Calculated properties

MgAl2Te4 (R-3m) was studied in r²SCAN, where its electron DOS mass equals 0.31 m₀, its electron effective mass in the lightest direction equals 0.19 m₀, its heaviest principal electron mass equals 0.40 m₀, its energy of the next band above the CBM at the same k-point, relative to the CBM equals 0.52 eV, its hole DOS mass equals 5.70 m₀ and its smallest principal effective mass of holes equals 1.15 m₀.